First-principles data

MACE-MPA-0 (machine-learned potential) gives Ni6ZnGe (space group P4/mmm) a mixing energy relative to Ni3Ge and Ni3Zn in the Pm-3m structure of -12.47 meV atom⁻¹.